Within r²SCAN+rVV10, monoclinic CuFe2O4 (space group C2/c) is found to have a density of 5.50 g cm⁻³, a formation energy ΔE_cp relative to the most competing phases of 30 meV atom⁻¹ and an E_coh of 5.06 eV/atom. In the lab, CuFe2O4 (spinel, I41/amd) shows a density of 5.35 g/cm³ (slow-cooled).